First-principles data

gas-phase dissociation CuCp(SMe2)⁺ → Cu(SMe2) + Cp⁺
functional: ωB97M-V//ωB97X-D3(BJ)
remark: not checked against measurements
dissociation energy at 0 K: 4.90 eV

the gas-phase dissociation CH2ClI⁺ → CHClI + H⁺
functional: ωB97M-V//ωB97X-D3(BJ)
remark: not checked against measurements
dissociation energy at 0 K: 7.86 eV

H⁺ elimination from AsHCl$_2$⁺ in vacuum to yield AsCl$_2$
functional: ωB97M-V//ωB97X-D3(BJ)
remark: not checked against measurements
dissociation energy at 0 K: 6.17 eV

gas-phase dissociation MoCp2Me2⁻ → MoCpMe2 + Cp⁻
functional: ωB97M-V//ωB97X-D3(BJ)
remark: not checked against measurements; a ground state's spin is unsure
dissociation energy at 0 K: 2.01 eV

gas-phase NH$_2$ elimination from WCl$_4$(NH$_2$)⁻ yielding WCl$_4$⁻
functional: ωB97M-V//ωB97X-D3(BJ)
remark: not checked against measurements
dissociation energy at 0 K: 3.87 eV

gas-phase dissociation Ti(C5Me5)(OMe)2⁺ → Ti(C5Me5)(OMe) + OCH3⁺ (rearranged)
functional: ωB97M-V//ωB97X-D3(BJ)
remark: not checked against measurements
dissociation energy at 0 K: 5.60 eV

gas-phase dissociation InH3(PH3)⁺ (in loosely held pieces) → InH2(PH3)⁺ + H
functional: ωB97M-V//ωB97X-D3(BJ)
remark: not checked against measurements
dissociation energy at 0 K: 1.48 eV

gas-phase dissociation ZnF(acac)⁻ → ZnF⁻ + acac, acac: acetylacetonato
functional: ωB97M-V//ωB97X-D3(BJ)
remark: not checked against measurements
dissociation energy at 0 K: 2.60 eV